- monoclinic ZrMoWO₈ in Cm: DFT-PBEsol formation energy -2.47 eV atom⁻¹